DFT results

## Al(111) (clean surface), surface Al atom (bonded to 7 Al, and to C of the adsorbate; 0.4 Å above the adsorbate-free surface's top heavy atom; one of 2 alike) beside intact adsorbed C2H4, areal coverage of 0.91 per square nanometer
r2SCAN+rVV10 results
minimum Al–Al bond length: 2.79 Å
longest Al–Al bond length: 3.01 Å
length of the Al-C bond to the adsorbed species: 2.04 Å